rhombohedral GaPSZn(11$\bar{2}$0) surface (R3m, #160), 5.7 Å film by PBEsol -> average nearest-neighbor distance 2.300 angstrom, slab thickness d between the centres of the outermost atoms 4.303 angstrom, shortest interatomic contact 2.267 angstrom
rhombohedral BiSbSeTe$_2$ (R3m, #160), 2D sheet, 3 layers by PBE+D3(BJ) -> average nearest-neighbor distance 3.014 angstrom, separation of the outermost nuclei along the surface normal 26.89 angstrom, average layer spacing d$_{avg}$ 9.874 angstrom
rhombohedral ordered AlP$_{0.2}$As$_{0.8}$(11$\bar{2}$0) surface (R3m, #160), 4.0 Å film by PBE -> average nearest-neighbor distance 2.385 angstrom, slab thickness d between the centres of the outermost atoms 2.538 angstrom, shortest interatomic contact 2.303 angstrom
Pt$_2$Se$_4$Te$_2$Ti, 2D sheet by r2SCAN -> average nearest-neighbor distance 2.547 angstrom, separation of the outermost nuclei along the surface normal 3.368 angstrom, unit-cell edge length a 3.759 angstrom, cell parameter along the b axis 18.89 angstrom, average bond length from Te to its 3 closest atoms 2.691 angstrom
hexagonal Pd$_2$Si(10$\bar{1}$0) surface (P$\bar{6}$2m, #189), 17.0 Å film by PBE -> average nearest-neighbor distance 2.453 angstrom, slab thickness d between the centres of the outermost atoms 15.41 angstrom, shortest interatomic contact 2.377 angstrom
Ti2GaSi (Pmc21), (010) surface, 10.2 Å film by PBE -> average nearest-neighbor distance 2.558 angstrom, slab thickness d between the centres of the outermost atoms 9.895 angstrom, shortest interatomic contact 2.483 angstrom
monoclinic ordered InAs$_{0.5}$Sb$_{0.5}$(010) surface (Cm, #8), 8.5 Å film by PBEsol -> average nearest-neighbor distance 2.748 angstrom, slab thickness d between the centres of the outermost atoms 6.112 angstrom, shortest interatomic contact 2.650 angstrom
rhombohedral ordered LiTa$_{0.5}$Nb$_{0.5}$O$_3$(11$\bar{2}$0) surface (R$\bar{3}$, #148), 10.4 Å film by PBE (remark: doubtful: the cells may differ in a second way, such as a distortion that only some of them made, so their differences needn't come from the stated change) -> average nearest-neighbor distance 1.905 angstrom, shortest interatomic contact 1.776 angstrom
rhombohedral ordered Ga$_{0.2}$Al$_{0.8}$P$_{0.2}$As$_{0.8}$(11$\bar{2}$0) surface (R3m, #160), 6.0 Å film by PBE -> average nearest-neighbor distance 2.434 angstrom, slab thickness d between the centres of the outermost atoms 4.569 angstrom, shortest interatomic contact 2.335 angstrom
CsMn2P2 (I4/mmm), (101) surface, 7.4 Å film by PBE -> average nearest-neighbor distance 2.514 angstrom, slab thickness d between the centres of the outermost atoms 6.130 angstrom, shortest interatomic contact 2.215 angstrom
cubic FeMnPdSi(110) surface (F$\bar{4}$3m, #216), 4.1 Å film by PBEsol -> average nearest-neighbor distance 2.400 angstrom, slab thickness d between the centres of the outermost atoms 2.465 angstrom, shortest interatomic contact 2.338 angstrom
In2PSb (P3m1), (11-20) surface, 6.7 Å film by PBE -> average nearest-neighbor distance 2.635 angstrom, slab thickness d between the centres of the outermost atoms 5.251 angstrom, shortest interatomic contact 2.533 angstrom
tetragonal Ag$_3$Mg(100) surface (I4/mmm, #139), 6.1 Å film by PBEsol -> average nearest-neighbor distance 2.842 angstrom, slab thickness d between the centres of the outermost atoms 4.152 angstrom, shortest interatomic contact 2.820 angstrom
orthorhombic CoGeNiSi(110) surface (Pmm2, #25), 6.7 Å film by r2SCAN -> average nearest-neighbor distance 2.316 angstrom, slab thickness d between the centres of the outermost atoms 4.691 angstrom, shortest interatomic contact 2.204 angstrom
rhombohedral ordered Mg$_{0.5}$Cd$_{0.5}$Te(11$\bar{2}$0) surface (R3m, #160), 4.6 Å film by PBE -> average nearest-neighbor distance 2.755 angstrom, slab thickness d between the centres of the outermost atoms 2.839 angstrom, shortest interatomic contact 2.738 angstrom
MoNi3 (Pmmn), (100) surface, 4.2 Å film by PBE -> average nearest-neighbor distance 2.416 angstrom, slab thickness d between the centres of the outermost atoms 2.250 angstrom, shortest interatomic contact 2.392 angstrom